{"formula": "amorphous oxide with a metal composition of In:Ga:Zn = 2:1:2", "case": "O atom (bonded to 1 In, 1 Ga and 1 Zn; 3.13 Å from the defect) at an O vacancy (charge 0; the missing O was bonded to 1 In, 1 Ga and 2 Zn; nearest metals Zn at 1.6 Å, Ga at 1.8 Å, Zn at 1.8 Å, In at 2.9 Å and Zn at 3.4 Å)", "xc": "LAK on r²SCAN geometries", "remark": "such values missed their lab check; a learned potential made the glass", "¹⁷O C_Q [MHz]": 4.20}
{"formula": "bare ruthenium(0001)", "case": "reaction Ru(cymene)(chd) → Ru(cymene)* + chd* (Ru(cymene)(chd) = (1,3-cyclohexadiene)(p-cymene)ruthenium) at a full inhibitor layer of butanethiol (bound by BuSH → C4H9S* + ½ H2; 5.7 per nm²), less one molecule per cell,, in-plane cell area 1.57 nm², pressure of the gas 10 Pa", "xc": "transition-state theory on r²SCAN+rVV10", "remark": "not checked against measurements; from a constrained structure, not a true saddle; with estimated vibrations", "log₁₀ of the Arrhenius prefactor for the surface reaction starting from the adsorbed state, in s⁻¹, at 250 °C": 12.3, "log10 of the rate constant from the adsorbed state in s⁻¹ at 250 °C": -43.6}